derived from the RPA on the spins' coupling (on r2SCAN+U's orbitals) predicts that CuMgP<sub>2</sub>O<sub>7</sub> (P-1, no. 2) has a lead of the best antiparallel order over parallel spins by the RPA of 4.4 meV per magnetic atom.
derived from the RPA on the spins' coupling (on r2SCAN+U's orbitals) gives CoC<sub>5</sub>H<sub>5</sub>O<sub>4</sub>NS·3H<sub>2</sub>O (P2<sub>1</sub>, no. 4) (remark: too small to rank the orders) a lead of the best antiparallel order over parallel spins by the RPA of -0.2 meV per magnetic atom.
derived from the RPA on the spins' coupling (on r2SCAN+U's orbitals) predicts that iron oxybromide (Pmmn, no. 59) has a lead of the best antiparallel order over parallel spins by the RPA of 106 meV per magnetic atom.
derived from the RPA on the spins' coupling (on r2SCAN+U's orbitals) predicts that ZrMoO4 (I41/amd) (remark: too small to rank the orders) has a lead of the best antiparallel order over parallel spins by the RPA of 1.3 meV per magnetic atom.
derived from the RPA on the spins' coupling (on r2SCAN+U's orbitals) predicts that Cr<sub>3</sub>SeI<sub>4</sub>Cl<sub>3</sub> (P3m1, no. 156) (remark: too small to rank the orders) has a lead of the best antiparallel order over parallel spins by the RPA of 0.4 meV per magnetic atom.
derived from the RPA on the spins' coupling (on r2SCAN+U's orbitals) predicts that MnC4H2N8·6H2O (P-1) (remark: too small to rank the orders) has a lead of the best antiparallel order over parallel spins by the RPA of 0.2 meV per magnetic atom.
derived from the RPA on the spins' coupling (on r2SCAN+U's orbitals) gives copper(II) hypophosphite (Pbca, no. 61) (remark: too small to rank the orders) a lead of the best antiparallel order over parallel spins by the RPA of -0.2 meV per magnetic atom.
derived from the RPA on the spins' coupling (on r2SCAN+U's orbitals) gives Y<sub>2</sub>MnS<sub>4</sub> (Cmc2<sub>1</sub>, no. 36) (remark: too small to rank the orders) a lead of the best antiparallel order over parallel spins by the RPA of 4.7 meV per magnetic atom.
derived from the RPA on the spins' coupling (on r2SCAN+U's orbitals) predicts that Ra<sub>2</sub>Cu<sub>2</sub>VF<sub>12</sub> (P-1, no. 2) (remark: too small to rank the orders) has a lead of the best antiparallel order over parallel spins by the RPA of 3 meV per magnetic atom.
derived from the RPA on the spins' coupling (on r2SCAN+U's orbitals) predicts that thortveitite-type manganese pyroarsenate (remark: too small to rank the orders) has a lead of the best antiparallel order over parallel spins by the RPA of 2.8 meV per magnetic atom.
derived from the RPA on the spins' coupling (on r2SCAN+U's orbitals) predicts that Ba<sub>2</sub>Ag<sub>2</sub>VF<sub>12</sub> (P-1, no. 2) has a lead of the best antiparallel order over parallel spins by the RPA of 10 meV per magnetic atom.
derived from the RPA on the spins' coupling (on r2SCAN+U's orbitals) predicts that BaY<sub>2</sub>NiO<sub>5</sub> (Immm, no. 71) has a lead of the best antiparallel order over parallel spins by the RPA of 57 meV per magnetic atom.
derived from the RPA on the spins' coupling (on r2SCAN+U's orbitals) predicts that CuFeO3 (R-3) has a lead of the best antiparallel order over parallel spins by the RPA of 260 meV per magnetic atom.
derived from the RPA on the spins' coupling (on r2SCAN+U's orbitals) predicts that Na<sub>3</sub>FeO<sub>3</sub> (P2<sub>1</sub>/c, no. 14) has a lead of the best antiparallel order over parallel spins by the RPA of 132 meV per magnetic atom.
derived from the RPA on the spins' coupling (on r2SCAN+U's orbitals) predicts that vivianite (Fe<sub>3</sub>(PO<sub>4</sub>)<sub>2</sub>·8H<sub>2</sub>O) (remark: too small to rank the orders) has a lead of the best antiparallel order over parallel spins by the RPA of 3 meV per magnetic atom.
derived from the RPA on the spins' coupling (on r2SCAN+U's orbitals) gives chromium sulfide chloride (Pmmn, no. 59) (remark: too small to rank the orders) a lead of the best antiparallel order over parallel spins by the RPA of -0.9 meV per magnetic atom.
derived from the RPA on the spins' coupling (on r2SCAN+U's orbitals) gives Cu<sub>2</sub>FeI<sub>4</sub> (I-42m, no. 121) (remark: too small to rank the orders) a lead of the best antiparallel order over parallel spins by the RPA of 0.1 meV per magnetic atom.
derived from the RPA on the spins' coupling (on r2SCAN+U's orbitals) gives Mg2MnF6 (P42/mnm) (remark: too small to rank the orders) a lead of the best antiparallel order over parallel spins by the RPA of 0.0 meV per magnetic atom.
derived from the RPA on the spins' coupling (on r2SCAN+U's orbitals) gives NdCrTeO<sub>6</sub> (P-31c, no. 163) (remark: too small to rank the orders) a lead of the best antiparallel order over parallel spins by the RPA of 4 meV per magnetic atom.
derived from the RPA on the spins' coupling (on r2SCAN+U's orbitals) predicts that FeIn(BO<sub>3</sub>)<sub>2</sub> (R-3, no. 148) has a lead of the best antiparallel order over parallel spins by the RPA of 5.2 meV per magnetic atom.
derived from the RPA on the spins' coupling (on r2SCAN+U's orbitals) predicts that WMoO<sub>4</sub> (Cmmm, no. 65) has a lead of the best antiparallel order over parallel spins by the RPA of -6.1 meV per magnetic atom.
derived from the RPA on the spins' coupling (on r2SCAN+U's orbitals) gives In<sub>2</sub>VTe<sub>4</sub> (P-3m1, no. 164) (remark: too small to rank the orders) a lead of the best antiparallel order over parallel spins by the RPA of 0.3 meV per magnetic atom.
derived from the RPA on the spins' coupling (on r2SCAN+U's orbitals) gives Cu(C<sub>4</sub>H<sub>4</sub>N<sub>2</sub>)(NO<sub>3</sub>)<sub>2</sub>·2H<sub>2</sub>O (C2/c, no. 15) (remark: too small to rank the orders) a lead of the best antiparallel order over parallel spins by the RPA of 2 meV per magnetic atom.
derived from the RPA on the spins' coupling (on r2SCAN+U's orbitals) predicts that β-manganese pyrovanadate (remark: too small to rank the orders) has a lead of the best antiparallel order over parallel spins by the RPA of 0.6 meV per magnetic atom.
derived from the RPA on the spins' coupling (on r2SCAN+U's orbitals) gives RbBaMnO<sub>4</sub> (Pnma, no. 62) (remark: too small to rank the orders) a lead of the best antiparallel order over parallel spins by the RPA of 1.7 meV per magnetic atom.
derived from the RPA on the spins' coupling (on r2SCAN+U's orbitals) predicts that BaV3O8 (P21/m) (remark: too small to rank the orders) has a lead of the best antiparallel order over parallel spins by the RPA of 1 meV per magnetic atom.